Relaxed structures from a DFT study of CoCp(CO)2 adsorbed on α-cristobalite SiO2(101) with 4.9 F per nm²

They can include metastable forms and reference structures, such as a clean host or a free molecule. Learned potentials proposed many of the starting structures, and made any amorphous part.

A slab (C7CoF8H13O58Si32), relaxed in r2SCAN+rVV10 with the first 40 atoms held:
119
Lattice="12.8567 0 0 -2.0524 12.6918 0 0 0 29" pbc="T T F"
H 7.08 2.814 5
H 3.353 5.987 5
H -0.375 9.16 5
H 8.755 12.333 5
H 1.73 0.184 5.474
H 10.859 3.357 5.474
H 7.132 6.53 5.474
H 3.405 9.703 5.474
O 5.86 1.102 6.332
O 2.133 4.275 6.332
O 11.262 7.448 6.332
O 7.535 10.621 6.332
Si 6.589 2.542 6.355
Si 2.862 5.715 6.355
Si -0.866 8.888 6.355
Si 8.264 12.061 6.355
Si 2.254 0.294 6.843
O 9.267 0.518 6.773
Si 11.383 3.467 6.843
O 5.539 3.691 6.773
Si 7.656 6.64 6.843
O 1.812 6.864 6.773
Si 3.929 9.813 6.843
O 10.941 10.037 6.773
O 0 2.816 6.898
O 9.129 5.989 6.898
O 5.402 9.162 6.898
O 1.675 12.335 6.898
Si 5.232 0.017 7.345
O 2.383 1.84 7.29
Si 1.505 3.19 7.345
O 11.512 5.013 7.29
Si 10.634 6.363 7.345
O 7.785 8.186 7.29
Si 6.907 9.536 7.345
O 4.058 11.358 7.29
O 7.806 2.577 7.414
O 4.078 5.75 7.414
O 0.351 8.923 7.414
O 9.48 12.096 7.414
Si 9.103 1.718 7.845
Si 5.378 4.893 7.843
Si 1.649 8.064 7.846
Si 10.778 11.238 7.844
O 10.407 2.673 7.866
O 6.68 5.849 7.864
O 2.953 9.019 7.865
O -0.775 12.192 7.866
O 5.258 0.647 8.833
O 1.533 3.818 8.834
O 10.667 6.994 8.833
O 6.93 10.162 8.836
O 8.899 1.117 9.327
O 5.19 4.296 9.326
O 1.448 7.471 9.333
O 10.577 10.641 9.329
Si 4.705 0.356 10.321
O 0.229 2.098 10.303
Si 0.978 3.531 10.322
O 9.38 5.268 10.305
Si 10.116 6.706 10.321
O 5.647 8.441 10.327
Si 6.377 9.883 10.326
O 1.926 11.603 10.301
O 3.639 1.49 10.742
O -0.066 4.686 10.742
O 9.065 7.857 10.741
O 5.333 11.034 10.749
Si 9.512 1.261 10.817
Si 5.794 4.439 10.819
Si 2.058 7.614 10.825
Si -1.665 10.791 10.816
O 10.982 0.596 10.88
O 7.27 3.793 10.897
O 3.529 6.958 10.888
O -0.196 10.129 10.883
O 9.668 2.815 11.23
O 5.925 5.99 11.249
O -1.523 12.343 11.238
Si 12.487 0.983 11.298
Si 8.782 4.152 11.302
Si 5.035 7.325 11.315
O 2.202 9.165 11.251
Si 1.313 10.502 11.302
O 5.917 0.398 11.381
O 2.187 3.554 11.386
O 11.325 6.744 11.388
O 7.6 9.923 11.38
O 8.533 0.488 11.83
Si 3.495 2.71 11.794
O 4.806 3.634 11.793
Si -0.225 5.894 11.8
O 1.071 6.841 11.833
Si 8.906 9.076 11.785
O 10.209 10.013 11.828
Si 5.17 12.25 11.805
F 12.518 1.555 12.762
F 8.866 4.725 12.767
F 5.077 7.906 12.779
F 1.345 11.084 12.763
F 3.309 2.139 13.241
F -0.443 5.315 13.24
F 8.696 8.499 13.232
F 4.966 11.661 13.243
O 6.684 2.404 13.879
O 3.534 5.299 13.917
C 6.415 3.401 14.393
C 4.556 5.118 14.422
H 8.34 6.535 14.56
Co 6.084 4.895 15.164
H 6.055 7.713 15.332
C 7.695 6.215 15.36
C 6.497 6.833 15.772
H 8.668 4.335 16.072
C 7.862 5.047 16.165
C 5.946 6.075 16.87
C 6.799 4.986 17.126
H 5.024 6.299 17.384
H 6.661 4.221 17.873

A slab (C7CoF8H13O58Si32), relaxed in r2SCAN+rVV10 with the first 40 atoms held:
119
Lattice="12.8567 0 0 -2.0524 12.6918 0 0 0 29" pbc="T T F"
H 7.08 2.814 5
H 3.353 5.987 5
H -0.375 9.16 5
H 8.755 12.333 5
H 1.73 0.184 5.474
H 10.859 3.357 5.474
H 7.132 6.53 5.474
H 3.405 9.703 5.474
O 5.86 1.102 6.332
O 2.133 4.275 6.332
O 11.262 7.448 6.332
O 7.535 10.621 6.332
Si 6.589 2.542 6.355
Si 2.862 5.715 6.355
Si -0.866 8.888 6.355
Si 8.264 12.061 6.355
Si 2.254 0.294 6.843
O 9.267 0.518 6.773
Si 11.383 3.467 6.843
O 5.539 3.691 6.773
Si 7.656 6.64 6.843
O 1.812 6.864 6.773
Si 3.929 9.813 6.843
O 10.941 10.037 6.773
O 0 2.816 6.898
O 9.129 5.989 6.898
O 5.402 9.162 6.898
O 1.675 12.335 6.898
Si 5.232 0.017 7.345
O 2.383 1.84 7.29
Si 1.505 3.19 7.345
O 11.512 5.013 7.29
Si 10.634 6.363 7.345
O 7.785 8.186 7.29
Si 6.907 9.536 7.345
O 4.058 11.358 7.29
O 7.806 2.577 7.414
O 4.078 5.75 7.414
O 0.351 8.923 7.414
O 9.48 12.096 7.414
Si 9.106 1.72 7.843
Si 5.377 4.891 7.847
Si 1.649 8.065 7.844
Si 10.778 11.237 7.845
O 10.408 2.676 7.865
O 6.68 5.846 7.865
O 2.953 9.019 7.866
O -0.775 12.192 7.865
O 5.26 0.644 8.834
O 1.538 3.821 8.833
O 10.656 6.988 8.836
O 6.933 10.167 8.833
O 8.918 1.123 9.326
O 5.177 4.298 9.333
O 1.448 7.468 9.329
O 10.574 10.637 9.327
Si 4.706 0.358 10.322
O 0.251 2.095 10.305
Si 0.987 3.533 10.321
O 9.375 5.269 10.331
Si 10.105 6.71 10.327
O 5.654 8.431 10.3
Si 6.38 9.875 10.32
O 1.904 11.617 10.304
O 3.662 1.514 10.741
O -0.064 4.685 10.74
O 5.314 11.008 10.742
Si 9.521 1.265 10.82
Si 5.786 4.441 10.826
Si 2.063 7.619 10.816
O 9.061 7.862 10.75
Si -1.669 10.78 10.816
O 10.998 0.619 10.897
O 7.257 3.785 10.891
O 3.532 6.956 10.883
O -0.2 10.115 10.879
O 9.653 2.817 11.249
O 2.205 9.171 11.237
O -1.512 12.334 11.229
Si 12.51 0.979 11.302
Si 8.763 4.151 11.319
O 5.93 5.992 11.251
Si 5.041 7.33 11.302
Si 1.305 10.501 11.297
O 5.915 0.382 11.386
O 2.195 3.571 11.388
O 11.329 6.751 11.38
O 7.593 9.917 11.38
O 8.533 0.461 11.793
Si 3.502 2.722 11.8
O 4.799 3.668 11.833
Si -0.223 5.904 11.785
O 1.081 6.841 11.828
Si 8.897 9.078 11.805
O 10.209 10.007 11.83
Si 5.171 12.228 11.794
F 12.594 1.552 12.767
F 8.808 4.728 12.784
F 5.072 7.912 12.762
F 1.336 11.073 12.762
F 3.285 2.142 13.24
F -0.432 5.327 13.232
F 8.694 8.49 13.243
F 4.984 11.659 13.241
O 7.286 2.123 13.93
O 8.352 11.886 13.866
C 10.147 0.19 14.388
C 8.306 1.927 14.433
H 12.039 3.386 14.557
Co 9.833 1.682 15.169
C 11.424 3.025 15.363
H 9.751 4.488 15.433
C 10.225 3.603 15.831
H 12.453 1.144 15.984
C 11.638 1.837 16.123
C 9.723 2.801 16.921
C 10.604 1.722 17.113
H 8.814 2.99 17.47
H 10.504 0.93 17.837

A slab (C7CoF8H13O58Si32), relaxed in r2SCAN+rVV10 with the first 40 atoms held:
119
Lattice="12.8567 0 0 -2.0524 12.6918 0 0 0 29" pbc="T T F"
H 7.08 2.814 5
H 3.353 5.987 5
H -0.375 9.16 5
H 8.755 12.333 5
H 1.73 0.184 5.474
H 10.859 3.357 5.474
H 7.132 6.53 5.474
H 3.405 9.703 5.474
O 5.86 1.102 6.332
O 2.133 4.275 6.332
O 11.262 7.448 6.332
O 7.535 10.621 6.332
Si 6.589 2.542 6.355
Si 2.862 5.715 6.355
Si -0.866 8.888 6.355
Si 8.264 12.061 6.355
Si 2.254 0.294 6.843
O 9.267 0.518 6.773
Si 11.383 3.467 6.843
O 5.539 3.691 6.773
Si 7.656 6.64 6.843
O 1.812 6.864 6.773
Si 3.929 9.813 6.843
O 10.941 10.037 6.773
O 0 2.816 6.898
O 9.129 5.989 6.898
O 5.402 9.162 6.898
O 1.675 12.335 6.898
Si 5.232 0.017 7.345
O 2.383 1.84 7.29
Si 1.505 3.19 7.345
O 11.512 5.013 7.29
Si 10.634 6.363 7.345
O 7.785 8.186 7.29
Si 6.907 9.536 7.345
O 4.058 11.358 7.29
O 7.806 2.577 7.414
O 4.078 5.75 7.414
O 0.351 8.923 7.414
O 9.48 12.096 7.414
Si 9.104 1.718 7.845
Si 5.376 4.891 7.845
Si 1.651 8.066 7.843
Si 10.778 11.237 7.846
O 10.408 2.673 7.867
O 6.68 5.846 7.866
O 2.953 9.021 7.864
O -0.774 12.191 7.866
O 5.261 0.644 8.835
O 1.53 3.817 8.835
O 10.661 6.989 8.835
O 6.945 10.17 8.832
O 8.901 1.121 9.329
O 5.171 4.293 9.328
O 1.46 7.471 9.327
O 10.57 10.644 9.331
Si 4.702 0.355 10.321
O 0.246 2.084 10.306
Si 0.978 3.526 10.323
O 9.37 5.262 10.31
Si 10.112 6.699 10.325
O 5.664 8.428 10.286
Si 6.391 9.87 10.316
O 1.915 11.608 10.301
O 3.659 1.506 10.748
O -0.082 4.664 10.748
O 9.064 7.85 10.747
O 5.334 11.014 10.737
Si 9.511 1.264 10.82
Si 5.784 4.433 10.818
Si 2.067 7.615 10.82
Si -1.674 10.784 10.822
O 10.982 0.605 10.887
O 7.255 3.771 10.877
O 3.544 6.973 10.89
O -0.203 10.127 10.874
O 9.652 2.814 11.249
O 5.936 5.985 11.239
O -1.529 12.335 11.249
Si 12.491 0.98 11.304
Si 8.76 4.151 11.302
Si 5.057 7.328 11.295
O 2.193 9.167 11.25
Si 1.301 10.501 11.3
O 5.917 0.381 11.386
O 2.193 3.564 11.383
O 11.325 6.73 11.385
O 7.596 9.909 11.387
O 8.527 0.479 11.826
Si 3.498 2.722 11.803
O 4.808 3.653 11.828
Si -0.225 5.885 11.798
O 1.087 6.808 11.8
Si 8.904 9.062 11.802
O 10.199 10.01 11.831
Si 5.174 12.229 11.787
F 5.144 7.924 12.75
F 12.524 1.558 12.766
F 8.787 4.725 12.766
F 1.336 11.106 12.754
F 3.296 2.135 13.242
F -0.415 5.317 13.246
F 8.687 8.488 13.244
F 4.968 11.645 13.232
O 3.055 5.79 13.934
O -0.206 8.523 13.875
C 2.746 6.783 14.433
C 0.814 8.403 14.402
H 4.94 9.378 14.843
H 2.847 11.057 14.866
Co 2.333 8.27 15.18
C 4.1 9.345 15.518
C 3.005 10.222 15.529
C 3.874 8.352 16.535
C 2.098 9.779 16.556
H 4.53 7.524 16.753
H 1.15 10.239 16.791
C 2.657 8.649 17.206
H 2.221 8.095 18.021

A slab (C7CoF8H13O58Si32), relaxed in r2SCAN+rVV10 with the first 40 atoms held:
119
Lattice="12.8567 0 0 -2.0524 12.6918 0 0 0 29" pbc="T T F"
H 7.08 2.814 5
H 3.353 5.987 5
H -0.375 9.16 5
H 8.755 12.333 5
H 1.73 0.184 5.474
H 10.859 3.357 5.474
H 7.132 6.53 5.474
H 3.405 9.703 5.474
O 5.86 1.102 6.332
O 2.133 4.275 6.332
O 11.262 7.448 6.332
O 7.535 10.621 6.332
Si 6.589 2.542 6.355
Si 2.862 5.715 6.355
Si -0.866 8.888 6.355
Si 8.264 12.061 6.355
Si 2.254 0.294 6.843
O 9.267 0.518 6.773
Si 11.383 3.467 6.843
O 5.539 3.691 6.773
Si 7.656 6.64 6.843
O 1.812 6.864 6.773
Si 3.929 9.813 6.843
O 10.941 10.037 6.773
O 0 2.816 6.898
O 9.129 5.989 6.898
O 5.402 9.162 6.898
O 1.675 12.335 6.898
Si 5.232 0.017 7.345
O 2.383 1.84 7.29
Si 1.505 3.19 7.345
O 11.512 5.013 7.29
Si 10.634 6.363 7.345
O 7.785 8.186 7.29
Si 6.907 9.536 7.345
O 4.058 11.358 7.29
O 7.806 2.577 7.414
O 4.078 5.75 7.414
O 0.351 8.923 7.414
O 9.48 12.096 7.414
Si 9.103 1.718 7.845
Si 5.378 4.893 7.843
Si 1.65 8.064 7.847
Si 10.779 11.238 7.844
O 10.407 2.673 7.866
O 6.68 5.849 7.864
O 2.953 9.019 7.865
O -0.774 12.192 7.866
O 5.259 0.649 8.832
O 1.533 3.818 8.834
O 10.667 6.993 8.834
O 6.928 10.159 8.837
O 8.9 1.118 9.327
O 5.19 4.296 9.325
O 1.451 7.471 9.333
O 10.577 10.641 9.329
Si 4.705 0.355 10.319
O 0.228 2.099 10.302
Si 0.978 3.531 10.322
O 9.38 5.269 10.309
Si 10.116 6.706 10.322
O 5.65 8.441 10.338
Si 6.378 9.883 10.329
O 1.929 11.601 10.298
O 3.637 1.486 10.741
O -0.066 4.687 10.742
O 9.067 7.859 10.741
Si 9.513 1.261 10.817
Si 5.794 4.435 10.819
Si 2.06 7.613 10.826
Si -1.662 10.793 10.815
O 5.334 11.035 10.752
O 10.982 0.596 10.88
O 7.271 3.79 10.897
O 3.531 6.957 10.893
O -0.194 10.129 10.881
O 9.67 2.815 11.232
O -1.52 12.345 11.236
Si 12.488 0.983 11.297
Si 8.782 4.152 11.304
O 5.926 5.986 11.251
Si 5.037 7.322 11.323
O 2.203 9.164 11.253
Si 1.315 10.502 11.3
O 5.918 0.398 11.379
O 2.187 3.553 11.386
O 11.326 6.745 11.388
O 7.605 9.927 11.38
O 8.534 0.488 11.83
Si 3.495 2.706 11.792
O 4.806 3.629 11.791
Si -0.225 5.895 11.8
O 1.073 6.84 11.834
Si 8.909 9.079 11.785
O 10.213 10.015 11.828
Si 5.17 12.252 11.806
F 12.52 1.555 12.762
F 8.862 4.723 12.77
F 5.081 7.893 12.79
F 1.346 11.087 12.76
F 3.308 2.136 13.24
F -0.443 5.315 13.24
F 8.701 8.503 13.232
F 4.966 11.663 13.244
O 6.659 2.304 13.851
O 3.563 5.268 13.945
C 6.408 3.298 14.38
C 4.582 5.056 14.443
H 8.194 6.631 14.544
Co 6.11 4.789 15.171
C 7.645 6.194 15.359
H 5.905 7.559 15.603
H 8.797 4.34 15.813
C 6.442 6.68 15.923
C 7.958 4.982 16.035
C 6.044 5.8 16.995
C 6.984 4.758 17.07
H 5.162 5.91 17.604
H 6.963 3.92 17.748

A slab (C7CoF8H13O58Si32), relaxed in r2SCAN+rVV10 with the first 40 atoms held:
119
Lattice="12.8567 0 0 -2.0524 12.6918 0 0 0 29" pbc="T T F"
H 7.08 2.814 5
H 3.353 5.987 5
H -0.375 9.16 5
H 8.755 12.333 5
H 1.73 0.184 5.474
H 10.859 3.357 5.474
H 7.132 6.53 5.474
H 3.405 9.703 5.474
O 5.86 1.102 6.332
O 2.133 4.275 6.332
O 11.262 7.448 6.332
O 7.535 10.621 6.332
Si 6.589 2.542 6.355
Si 2.862 5.715 6.355
Si -0.866 8.888 6.355
Si 8.264 12.061 6.355
Si 2.254 0.294 6.843
O 9.267 0.518 6.773
Si 11.383 3.467 6.843
O 5.539 3.691 6.773
Si 7.656 6.64 6.843
O 1.812 6.864 6.773
Si 3.929 9.813 6.843
O 10.941 10.037 6.773
O 0 2.816 6.898
O 9.129 5.989 6.898
O 5.402 9.162 6.898
O 1.675 12.335 6.898
Si 5.232 0.017 7.345
O 2.383 1.84 7.29
Si 1.505 3.19 7.345
O 11.512 5.013 7.29
Si 10.634 6.363 7.345
O 7.785 8.186 7.29
Si 6.907 9.536 7.345
O 4.058 11.358 7.29
O 7.806 2.577 7.414
O 4.078 5.75 7.414
O 0.351 8.923 7.414
O 9.48 12.096 7.414
Si 9.104 1.718 7.845
Si 5.376 4.891 7.845
Si 1.651 8.066 7.843
Si 10.778 11.237 7.846
O 10.408 2.673 7.867
O 6.68 5.846 7.866
O 2.953 9.021 7.864
O -0.774 12.191 7.866
O 5.261 0.644 8.835
O 1.53 3.817 8.835
O 10.661 6.988 8.835
O 6.944 10.169 8.832
O 8.9 1.121 9.329
O 5.171 4.294 9.329
O 1.459 7.472 9.327
O 10.569 10.644 9.33
Si 4.702 0.355 10.321
O 0.244 2.084 10.305
Si 0.977 3.526 10.323
O 9.367 5.263 10.309
Si 10.111 6.699 10.324
O 5.662 8.429 10.288
Si 6.39 9.871 10.316
O 1.914 11.608 10.301
O 3.658 1.507 10.746
O -0.083 4.664 10.747
O 9.063 7.851 10.746
O 5.333 11.015 10.737
Si 9.51 1.265 10.82
Si 5.782 4.434 10.819
Si 2.065 7.616 10.82
Si -1.675 10.784 10.822
O 10.98 0.605 10.889
O 7.253 3.772 10.88
O 3.542 6.973 10.891
O -0.205 10.127 10.873
O 9.65 2.815 11.248
O 5.934 5.986 11.241
O -1.53 12.336 11.249
Si 12.49 0.98 11.304
Si 8.758 4.152 11.302
Si 5.055 7.329 11.297
O 2.191 9.168 11.251
Si 1.299 10.502 11.299
O 5.916 0.381 11.386
O 2.19 3.562 11.384
O 11.322 6.729 11.385
O 7.595 9.909 11.387
O 8.525 0.48 11.826
Si 3.496 2.722 11.803
O 4.805 3.654 11.828
Si -0.227 5.885 11.798
O 1.084 6.809 11.799
Si 8.903 9.062 11.802
O 10.198 10.011 11.831
Si 5.173 12.229 11.787
F 12.524 1.559 12.766
F 8.788 4.726 12.766
F 5.138 7.925 12.752
F 1.333 11.108 12.753
F 3.294 2.133 13.241
F -0.416 5.316 13.245
F 8.687 8.488 13.243
F 4.967 11.645 13.232
O 3.043 5.801 13.94
O -0.228 8.523 13.864
C 2.728 6.793 14.437
C 0.789 8.406 14.397
H 2.853 11.057 14.85
H 4.928 9.355 14.88
Co 2.304 8.278 15.182
C 4.076 9.338 15.541
C 2.991 10.227 15.524
C 2.061 9.803 16.538
C 3.823 8.358 16.565
H 4.466 7.526 16.804
H 1.114 10.275 16.751
C 2.597 8.674 17.21
H 2.14 8.134 18.023

A slab (C7CoF8H13O58Si32), relaxed in r2SCAN+rVV10 with the first 40 atoms held:
119
Lattice="12.8567 0 0 -2.0524 12.6918 0 0 0 29" pbc="T T F"
H 7.08 2.814 5
H 3.353 5.987 5
H -0.375 9.16 5
H 8.755 12.333 5
H 1.73 0.184 5.474
H 10.859 3.357 5.474
H 7.132 6.53 5.474
H 3.405 9.703 5.474
O 5.86 1.102 6.332
O 2.133 4.275 6.332
O 11.262 7.448 6.332
O 7.535 10.621 6.332
Si 6.589 2.542 6.355
Si 2.862 5.715 6.355
Si -0.866 8.888 6.355
Si 8.264 12.061 6.355
Si 2.254 0.294 6.843
O 9.267 0.518 6.773
Si 11.383 3.467 6.843
O 5.539 3.691 6.773
Si 7.656 6.64 6.843
O 1.812 6.864 6.773
Si 3.929 9.813 6.843
O 10.941 10.037 6.773
O 0 2.816 6.898
O 9.129 5.989 6.898
O 5.402 9.162 6.898
O 1.675 12.335 6.898
Si 5.232 0.017 7.345
O 2.383 1.84 7.29
Si 1.505 3.19 7.345
O 11.512 5.013 7.29
Si 10.634 6.363 7.345
O 7.785 8.186 7.29
Si 6.907 9.536 7.345
O 4.058 11.358 7.29
O 7.806 2.577 7.414
O 4.078 5.75 7.414
O 0.351 8.923 7.414
O 9.48 12.096 7.414
Si 9.104 1.718 7.845
Si 5.376 4.892 7.844
Si 1.65 8.065 7.846
Si 10.778 11.237 7.847
O 10.408 2.673 7.866
O 6.68 5.846 7.866
O 2.954 9.02 7.865
O -0.774 12.191 7.865
O 5.255 0.635 8.839
O 1.535 3.819 8.834
O 10.655 6.993 8.832
O 6.947 10.173 8.829
O 8.901 1.124 9.33
O 5.173 4.296 9.329
O 1.46 7.471 9.332
O 10.569 10.646 9.332
Si 4.707 0.353 10.332
O 0.254 2.075 10.292
Si 0.973 3.522 10.315
O 9.357 5.269 10.307
Si 10.099 6.706 10.318
O 5.643 8.447 10.276
Si 6.384 9.885 10.312
O 1.919 11.607 10.333
O 3.665 1.514 10.747
O -0.101 4.652 10.729
O 9.053 7.856 10.742
O 5.334 11.036 10.725
Si 9.51 1.27 10.82
Si 5.78 4.447 10.819
Si 2.058 7.607 10.83
Si -1.677 10.783 10.825
O 10.982 0.614 10.886
O 7.246 3.779 10.895
O 3.538 6.966 10.907
O -0.207 10.128 10.874
O 9.649 2.823 11.242
O 5.935 6.002 11.233
Si 12.492 0.981 11.301
Si 8.756 4.157 11.305
Si 5.053 7.345 11.288
O 2.177 9.155 11.269
Si 1.293 10.496 11.323
O -1.533 12.334 11.255
O 5.924 0.397 11.39
O 2.181 3.568 11.385
O 11.319 6.736 11.371
O 7.585 9.909 11.387
O 8.53 0.49 11.829
Si 3.493 2.727 11.798
O 4.785 3.687 11.831
Si -0.243 5.875 11.776
O 1.087 6.771 11.799
Si 8.894 9.065 11.801
O 10.19 10.011 11.829
Si 5.177 12.237 11.795
F 5.137 7.936 12.745
F 12.531 1.578 12.755
F 8.796 4.734 12.767
F 1.319 11.082 12.781
F 3.288 2.159 13.243
F -0.458 5.291 13.218
F 8.68 8.481 13.239
F 4.983 11.64 13.229
H 3.25 5.821 13.616
O -0.247 8.598 13.85
C 0.721 8.324 14.419
C 3.081 6.131 14.636
H 1.016 5.373 15.046
H 4.922 7.263 15.162
Co 2.169 7.919 15.227
C 2.682 9.559 15.298
C 1.892 5.893 15.398
C 3.956 6.878 15.449
O 3.024 10.653 15.366
C 2.065 6.441 16.707
C 3.325 7.071 16.731
H 1.344 6.412 17.508
H 3.748 7.622 17.556
